crystal; case; theory; remark; d(Ti–I) at the transition state for the bond being cleaved [Å]; imaginary frequency of the transition state (magnitude, rigid slab) [1/cm]; ZPE(TS) − ZPE(reactant state) [eV]
reaction TiI4* → TiI3* + I* on Al-terminated γ-TiAl(110) precovered with 19.0 Ti per nm²; 1.37 nm² cell; rev-vdW-DF2; "the surface itself rearranges; the layer rearranges into a lower form than its reference; DFT didn't follow the whole path"; 3.24; 16; -0.01